Computed values

bare W(110) vs. a-SiO2 (4.1 OH/nm²), initial uptake of tricarbonyl(trimethylenemethane)ruthenium after the inhibitor trimethoxy(propyl)silane (100 Pa; a layer with a one-molecule gap in each cell wherever it stays), precursor at 10 Pa by transition-state theory on rev-vdW-DF2//r²SCAN+rVV10 (no better than guessing on published processes) (remark: this method missed its lab check on sticking probabilities; first steps on ideal surfaces, not a film's selectivity; one patch of a glass that a learned potential made; the reference surface relaxed to a lower form; the slab has a lower form; this approach missed its lab check on selectivity) -> log10[uptake rate on W(110) / uptake rate on SiO2] at 150 °C 8.7